First-principles data

With GGA-PBE, we obtain for Ba2CaBr6 (space group #225) a ΔEf of -2.00 eV/atom.

With r²SCAN+rVV10, we obtain for wurtzite-derived ZnSiN2 a ΔEf of -1.02 eV/atom.